DFT results

When the (120) surface plane of monoclinic FeSb8(BF4)7F36 [Pm, monoclinic] is calculated with r2SCAN+rVV10 (remark: perhaps lowered by a distortion), the specific surface energy is 0.13 J m⁻².

We ran r2SCAN+rVV10 on the (10-12) surface plane of trigonal CaMg2Se3 [P-3m1, trigonal] and found that its specific surface energy is 0.52 J m⁻².

We ran DFT (r2SCAN) on the (111) surface plane of cubic CoFe3N4 [P-43m, cubic] and found that its specific surface energy is 1.38 J m⁻².

We ran DFT (r2SCAN) on the (1-10) surface plane of triclinic Ti9N7 [P-1, triclinic] and found that its specific surface energy is 2.16 J m⁻².